{"compound": "NbAu4", "space_group": "I4/mmm", "method": "DFT-r2SCAN", "enthalpy of formation [eV per atom]": -0.10}
{"compound": "PrPtSi", "space_group": "I41md", "method": "DFT-r2SCAN", "remark": "4f levels left out", "calculated electronic band gap [eV]": 0.00}